Simulation summary

[PBEsol] Ge2AlTaO6 [R-3m]: V/N = 11.8 Å³ per atom
[r2SCAN] tetragonal barium magnesium arsenide BaMg₂As₂ [I4/mmm]: min. optical phonon freq. at Γ (imag. as negative) = 51.09 cm⁻¹, average lattice thermal conductivity at room temperature = 3.259 W/mK, κL perpendicular to c at room temperature = 4.046 W/mK, c-axis lattice thermal conductivity at room temperature = 1.684 W/mK, lattice thermal conductivity (κxx + κyy + κzz)/3 at room temperature with one isotope per element = 3.420 W/mK